Simulation summary

Compound, System, Theory, Remark, Segregation energy relative to a substitutional site in bulk RuAl (negative = favorable segregation) [eV]
Si substituting for Al at the Σ5 (310)[001] symmetric tilt grain boundary in CsCl-type RuAl, "substituting for Al 2.6 Å from the boundary plane, one solute atom per 0.84 nm²", r2SCAN, not checked against measurements, 0.20